Simulation summary

At the r²SCAN level, BaAg2CuF6 in P21/c (remark: has imaginary modes) shows a most negative phonon frequency of -53 cm^-1, a high-frequency edge of the phonon DOS of 505 cm^-1 and a highest longitudinal-optic mode frequency at the Brillouin zone centre of 505 cm^-1.
According to r2SCAN+U, MnOF in C2/m (at 300 K) has a κ-weighted median phonon group velocity for transport along the least conductive direction of 2.0 km/s and a median lifetime of heat-carrying phonons along the direction of lowest thermal conductivity of 5.2 ps.
At the HSE06 + SOC level, wurtzite AlSb in P63mc shows an intrinsic a-axis conductivity per unit relaxation time (σa/τ) at T = 900 K of 0.0020 ×10¹⁸ per Ω m s and an intrinsic c-axis conductivity per unit relaxation time (σc/τ) at T = 900 K of 0.0013 ×10¹⁸ per Ω m s.
According to r2SCAN+U, F6FeY in Fm-3m (remark: has imaginary modes; without LO-TO splitting) has a highest-frequency Γ mode without LO–TO splitting of 635 cm^-1.
According to r2SCAN+rVV10, As2BaCa2 in P-3m1 (at 600 K) has a phonon frequency at which cumulative κ_lat reaches 50% of the total of 46 cm^-1 and a phonon frequency at which cumulative κ_lat reaches 90% of the total of 113 cm^-1.
According to r²SCAN, olivine-type GeNaO4Tb has a highest polar longitudinal optical phonon frequency of 854 cm^-1.
At the r²SCAN level, Na6S4Zn in P6_3mc shows an upper limit of the energy barrier to polarisation reversal of 60.4 meV per atom, a polar double-well depth (upper bound) of 60.4 meV per atom, an upper bound on the theoretical polarization switching field of 164 MV/cm and a total-energy difference E(nonpolar reference) − E(polar) of 60.4 meV per atom.
At the r²SCAN level, BaMgTe2O7 in Ama2 (at 300 K) shows a κ-weighted median phonon group velocity for transport along the least conductive direction of 2.2 km/s and a median lifetime of heat-carrying phonons along the direction of lowest thermal conductivity of 29 ps.